With HISS, we obtain for Na on Ga's site in zinc-blende GaAs (space group F-43m) (net spin 1 μB at charge -1 and 0 μB at charge -2) (remark: other motions may carry the capture; from an extrapolated curve; such barriers missed their lab check, and real ones can be far lower) a ΔE_b for e⁻ capture (Marcus), initial charge state -1 of 0.53 eV. With RPBE//r2SCAN+rVV10, we obtain for the reaction Si2H6(g) → SiH3* + SiH3* (dissociative adsorption; SiH3 goes to the N atom and SiH3 to the Al atom) at two bonded surface atoms (bare Al and bare N) on adsorbate-free AlN(10-10) (periodic cell with a 1.23 nm² cross section) (remark: not checked against measurements; other bonds change too) a reaction energy relative to the separated reactants of -1.69 eV. Calculations on subsurface interstitial H under the Ru(10-11) surface (1.5 H atoms/nm², most stable site up to 2.15 Å deep) with r2SCAN+rVV10 on rescaled rev-vdW-DF2 geometries (remark: the same calculation in rev-vdW-DF2 missed its lab check on pure metals) yield an incorporation energy of H with μ_H = ½ E(H2) (gas-phase molecule, negative if exothermic) of 0.40 eV and an energy referenced to hydrogen adsorbed on the surface of 1.12 eV. With r2SCAN, we obtain for (Zn, Ti) co-doped layered hexagonal AlN with 8.33% Zn and 8.33% Ti on the cation sites, layers held flat (ε_xx = ε_yy = +3% referred to the wurtzite phase's (0001) plane, one SQS realization, Al40Zn4Ti4N48) (remark: not checked against measurements) a relative energy (wurtzite film = 0) of 169.8 meV per formula unit.